Simulation summary

Ge1 Pt8 Si3 (C2/m), neutral Ge-on-Pt antisite (Ge_Pt) (next to 2 Ge, 6 Pt and 2 Si), 24-atom supercell by r²SCAN → mean radial shift ⟨Δr⟩ of the defect's first neighbours (negative if inward) 0.017 angstrom, max. displacement of host atoms 0.111 angstrom
Hf2CN (P4/mmm), neutral N vacancy, 32-atom cell by PBE → mean radial shift ⟨Δr⟩ of the defect's first neighbours (negative if inward) 0.078 angstrom, max. displacement of host atoms 0.082 angstrom
AuCu3-type lanthanum tristannide, neutral La vacancy (V_La), 32-atom supercell by PBEsol → mean radial shift ⟨Δr⟩ of the defect's first neighbours (negative if inward) -0.145 angstrom, max. displacement of host atoms 0.145 angstrom
Cd1 O6 Sn2 Zn1 (R3), neutral Zn-on-Cd antisite (Zn_Cd), 40-atom supercell by PBEsol → mean radial shift ⟨Δr⟩ of the defect's first neighbours (negative if inward) -0.099 angstrom, max. displacement of host atoms 0.152 angstrom
Mo1 Nb1 S8 W2 (P-6m2), neutral S-on-W antisite (S_W), 36-atom supercell by r²SCAN+rVV10 → mean radial shift ⟨Δr⟩ of the defect's first neighbours (negative if inward) 0.095 angstrom, max. displacement of host atoms 0.184 angstrom
Ge5 Si1 (P2_1), neutral Ge-on-Si antisite (Ge_Si), 24-atom supercell by PBEsol → mean radial shift ⟨Δr⟩ of the defect's first neighbours (negative if inward) 0.036 angstrom, max. displacement of host atoms 0.038 angstrom
C1 N1 Ti2 (R-3m), neutral C-on-N antisite (C_N), +1.5% biaxial strain in the (0001) plane (cubic {111}), 28-atom supercell by LDA → mean radial shift ⟨Δr⟩ of the defect's first neighbours (negative if inward) -0.001 angstrom, max. displacement of host atoms 0.008 angstrom
wurtzite CdS (P63mc), neutral S vacancy, 36-atom cell by PBEsol → mean radial shift ⟨Δr⟩ of the defect's first neighbours (negative if inward) -0.404 angstrom, max. displacement of host atoms 0.633 angstrom
Ge2 Se1 Sn1 Te2 (P3m1), neutral Ge-on-Se antisite (Ge_Se), 24-atom supercell by r²SCAN → mean radial shift ⟨Δr⟩ of the defect's first neighbours (negative if inward) -0.117 angstrom, max. displacement of host atoms 0.143 angstrom
Zn2Cd2Se3Te (P3m1), neutral Zn vacancy (next to 1 Se and 3 Te), 32-atom cell by PBEsol → mean radial shift ⟨Δr⟩ of the defect's first neighbours (negative if inward) -0.160 angstrom, max. displacement of host atoms 0.168 angstrom
C6 Si5 Sn1 (P3m1), neutral Si vacancy (V_Si) (site 3 of 5), 48-atom supercell by PBEsol → mean radial shift ⟨Δr⟩ of the defect's first neighbours (negative if inward) 0.257 angstrom, max. displacement of host atoms 0.294 angstrom
Bi1 Ge1 Te2 (R-3m), neutral Bi vacancy (V_Bi), 28-atom supercell by PBEsol → mean radial shift ⟨Δr⟩ of the defect's first neighbours (negative if inward) -0.073 angstrom, max. displacement of host atoms 0.209 angstrom
Ta2VB6 (R-3m), neutral Ta-on-V antisite, 36-atom cell by r²SCAN → mean radial shift ⟨Δr⟩ of the defect's first neighbours (negative if inward) 0.029 angstrom, max. displacement of host atoms 0.030 angstrom
dinickel silicide (Pnma), neutral Si-on-Ni antisite (Si_Ni) (site 1 of 2), 24-atom supercell by PBEsol → mean radial shift ⟨Δr⟩ of the defect's first neighbours (negative if inward) 0.002 angstrom, max. displacement of host atoms 0.206 angstrom
Mo1 N1 Ti1 (P31m), neutral N vacancy (V_N) (site 2 of 2), 27-atom supercell by PBE → mean radial shift ⟨Δr⟩ of the defect's first neighbours (negative if inward) 0.015 angstrom, max. displacement of host atoms 0.054 angstrom
Al6 Nb1 W1 (Cmmm), neutral Al vacancy (V_Al) (site 2 of 3), 32-atom supercell by r²SCAN → mean radial shift ⟨Δr⟩ of the defect's first neighbours (negative if inward) -0.055 angstrom, max. displacement of host atoms 0.183 angstrom
2H-zinc sulfide, neutral Zn vacancy (V_Zn), (0001)-oriented, in-plane biaxial strain of -1%, supercell size 36 atoms by PBE → mean radial shift ⟨Δr⟩ of the defect's first neighbours (negative if inward) -0.057 angstrom, max. displacement of host atoms 0.078 angstrom
Cu2 Ga1 In1 S4 (I-4), neutral In-on-Cu antisite (In_Cu) (site 1 of 2), 32-atom supercell by PBE → mean radial shift ⟨Δr⟩ of the defect's first neighbours (negative if inward) 0.267 angstrom, max. displacement of host atoms 0.269 angstrom
Sb4 Sc2 Se6 Te3 (P1), neutral Se vacancy (V_Se) (site 5 of 6), 30-atom supercell by r²SCAN+D3(BJ) → mean radial shift ⟨Δr⟩ of the defect's first neighbours (negative if inward) -0.103 angstrom, max. displacement of host atoms 0.964 angstrom
Ag1 Au3 In1 (P3m1), neutral In vacancy (V_In), 30-atom supercell by PBE → mean radial shift ⟨Δr⟩ of the defect's first neighbours (negative if inward) -0.050 angstrom, max. displacement of host atoms 0.273 angstrom
rhombohedral tricalcium silicate (R3m), neutral Ca vacancy (V_Ca) (site 1 of 3), 27-atom supercell by PBEsol → mean radial shift ⟨Δr⟩ of the defect's first neighbours (negative if inward) 0.261 angstrom, max. displacement of host atoms 0.560 angstrom
Hf3 S5 Se1 (P3m1), neutral S vacancy (V_S) (site 2 of 5), 36-atom supercell by PBE+D3(BJ) → mean radial shift ⟨Δr⟩ of the defect's first neighbours (negative if inward) 0.060 angstrom, max. displacement of host atoms 0.062 angstrom
Hf1 O6 Sr2 Ti1 (I4/m), neutral Ti-on-Hf antisite (Ti_Hf), 40-atom supercell by PBE → mean radial shift ⟨Δr⟩ of the defect's first neighbours (negative if inward) -0.070 angstrom, max. displacement of host atoms 0.137 angstrom
Al2 N5 Sc3 (R-3m), neutral Sc vacancy (V_Sc) (site 2 of 2), 40-atom supercell by PBEsol → mean radial shift ⟨Δr⟩ of the defect's first neighbours (negative if inward) 0.080 angstrom, max. displacement of host atoms 0.096 angstrom